r2SCAN shifted to the HSE06 gap predicts that Cs₂KTlF₆ (space group Fm3̄m, #225) has a long-wavelength index of refraction of 1.52, an electronic part of the relative permittivity (ε_el) of 2.30, a refractive index n (λ = 589 nm) of 1.53, an Abbe coefficient of 63, an energy at which direct absorption first reaches 1 per micrometre of 6.33 eV and a computed absorption onset relative to the band gap of 0.48 eV.